{"formula": "MnTiN2", "sg": "P4/mmm", "xc": "r2SCAN", "heat of formation [eV per atom]": -1.27}
{"formula": "O10 Si2 Zn5", "sg": "C222_1, #20", "xc": "r2SCAN", "heat of formation [eV per atom]": -1.95}